{"formula": "bare Ge(100), with buckled dimers (p(2×2))", "case": "surface Ge atom (bonded to 3 Ge, and to C of the adsorbate; 0.4 Å below the adsorbate-free surface's top heavy atom) beside reacted GaMe3 (split into C2H6Ga (on Ge) and CH3 (on Ge)), coverage 0.78 per nm²", "xc": "PBEsol ΔSCF on r²SCAN+rVV10 geometries", "remark": "its lab check passed, but had no case like this; a 3p hole stands in for the 3d one; other products may be lower", "core-level Ge 3d5/2 binding energy (from the vacuum level of the adsorbate-free surface, calibrated to one measured line) [eV]": 33.78, "core-level Ge 3d5/2 binding-energy shift (relative to the substrate's own line) [eV]": -0.04}